o-Hf₀.₅Zr₀.₅O₂(100) on a-SiO₂, Zr atom (bonded to 6 O at 1.98 to 2.41 Å; 7.3 Å from the defect's centre; 1.5 Å into the orthorhombic Hf0.5Zr0.5O2 from the interface) at an O vacancy with added H (charge +3; 1.4 Å into the amorphous SiO2 from the interface) in a stack; PBEsol ΔSCF on HSE06 geometries (remark: atoms' shifts narrowly missed their lab check; one small model of the interface; the alloy is an ordered stand-in; includes a wider rearrangement of the stack; atoms move off their sites; the passivant doesn't stay bonded at the defect); core-level Zr 3d binding-energy shift (relative to the mean line inside the orthorhombic Hf0.5Zr0.5O2 without the defect) 0.78 eV; initial-state part of the Zr 3d shift (relative to the mean line inside the orthorhombic Hf0.5Zr0.5O2 without the defect) 0.79 eV; final-state (screening) part of the Zr 3d shift (relative to the mean line inside the orthorhombic Hf0.5Zr0.5O2 without the defect) -0.01 eV